compound & system & theory & shortest molybdenum-molybdenum bond from adsorbate to surface [Å] & nearest-neighbour O_ads–Mo_surf distance [Å] & largest Mo-F bond length inside the adsorbate [Å] & largest Mo-O bond length inside the adsorbate [Å] \\
\hline
MoO2F2 adsorbed on Mo(110) precovered with 3.6 C2H5 per nm² & 1.12 nm² cell & rev-vdW-DF2 & 2.45 & 2.05 & 1.94 & 1.99 \\